Simulation summary

- sodium hexafluoroarsenate (space group #8): r2SCAN energy above competing phases 23 meV/atom
- Ir3Th (space group #221): r2SCAN energy above competing phases 121 meV/atom, states at Fermi level 0.58 per eV per atom
- YbThC2H2 (space group #8): r2SCAN energy above competing phases 56 meV/atom, states at Fermi level 0.39 per eV per atom
- CdLuCI (space group #164): r2SCAN+D4 energy above competing phases 301 meV/atom
- RuLaN2 (space group #123): r2SCAN energy above competing phases -18 meV/atom
- NaAu4Al4 (space group I422): r2SCAN energy above competing phases -27 meV/atom, states at Fermi level 0.19 per eV per atom
- InCdLiS2 (space group #160): r2SCAN energy above competing phases 23 meV/atom
- Li2Si6O13 (space group P-1): r2SCAN+rVV10 energy above competing phases 39 meV/atom